First-principles data

* osmium trioxide (Pm-3m): r2SCAN meta-GGA (remark: doubtful: two programs disagree under PBEsol) average nearest-neighbor distance ⟨dNN⟩ 1.874 Å, mean distance between the osmium site and the 6 closest atoms 1.874 Å